{"compound": "MnLi14N5", "space_group": "Cmmm", "method": "r²SCAN", "density [g/cm³]": 1.68, "energy above competing phases [meV/atom]": 54, "cohesive energy [eV/atom]": 2.90}
{"compound": "La4GeS3", "space_group": "I4/mmm", "method": "r²SCAN+rVV10", "density [g/cm³]": 5.64, "energy above competing phases [meV/atom]": -6, "cohesive energy [eV/atom]": 5.92, "states at Fermi level [per eV per atom]": 0.37}
{"compound": "Pt7YK", "space_group": "R-3m", "method": "r²SCAN", "density [g/cm³]": 14.90, "energy above competing phases [meV/atom]": 45, "cohesive energy [eV/atom]": 5.51, "states at Fermi level [per eV per atom]": 0.47}
{"compound": "HgBe4Te5", "space_group": "I-4m2", "method": "r²SCAN+rVV10", "density [g/cm³]": 5.91, "energy above competing phases [meV/atom]": 34, "cohesive energy [eV/atom]": 3.25}
{"compound": "NiHfGe", "space_group": "F-43m", "method": "r²SCAN", "density [g/cm³]": 10.45, "energy above competing phases [meV/atom]": -103, "cohesive energy [eV/atom]": 5.77}
{"compound": "1T-titanium disulphide", "method": "optB86b-vdW", "density [g/cm³]": 3.29, "energy above competing phases [meV/atom]": -17, "experiment": "density 3.22 g/cm³ (approximate)"}
{"compound": "TlSrBiTeO6", "space_group": "F-43m", "method": "r²SCAN+rVV10", "density [g/cm³]": 8.05, "cohesive energy [eV/atom]": 4.24}
{"compound": "Hf2CaN2", "space_group": "R-3m", "method": "r²SCAN", "density [g/cm³]": 9.22, "energy above competing phases [meV/atom]": 132, "cohesive energy [eV/atom]": 6.28, "states at Fermi level [per eV per atom]": 0.54}
{"compound": "Ni3Be2", "space_group": "I4/mmm", "method": "r²SCAN", "density [g/cm³]": 7.13, "energy above competing phases [meV/atom]": 10, "cohesive energy [eV/atom]": 4.67, "states at Fermi level [per eV per atom]": 0.51}
{"compound": "Rb8Al8O17", "space_group": "P1", "method": "r²SCAN", "density [g/cm³]": 3.81, "energy above competing phases [meV/atom]": 32, "cohesive energy [eV/atom]": 5.19}
{"compound": "Al2GaFeMn2", "space_group": "Pmmm", "method": "r²SCAN", "density [g/cm³]": 5.90, "energy above competing phases [meV/atom]": 2, "cohesive energy [eV/atom]": 3.79, "states at Fermi level [per eV per atom]": 0.28}
{"compound": "ReAlGe", "space_group": "P4/nmm", "method": "r²SCAN", "density [g/cm³]": 11.04, "energy above competing phases [meV/atom]": 32, "cohesive energy [eV/atom]": 5.23}
{"compound": "CuTi24C9N12", "space_group": "P-3m1", "system": "without spin polarization", "method": "r²SCAN", "density [g/cm³]": 5.19, "cohesive energy [eV/atom]": 6.67, "states at Fermi level [per eV per atom]": 0.342}
{"compound": "CuIr7Ge8", "space_group": "Pm", "method": "r²SCAN", "density [g/cm³]": 13.31, "energy above competing phases [meV/atom]": 9, "cohesive energy [eV/atom]": 5.62, "states at Fermi level [per eV per atom]": 0.38}
{"compound": "Ti2Sc3Ge3", "space_group": "P63/mcm", "method": "GGA-PBEsol", "density [g/cm³]": 5.25, "energy above competing phases [meV/atom]": 3, "states at Fermi level [per eV per atom]": 0.90}
{"compound": "Bi15Ni27S16", "space_group": "Pm", "method": "r²SCAN", "density [g/cm³]": 8.42, "energy above competing phases [meV/atom]": 39, "cohesive energy [eV/atom]": 3.84, "states at Fermi level [per eV per atom]": 0.33}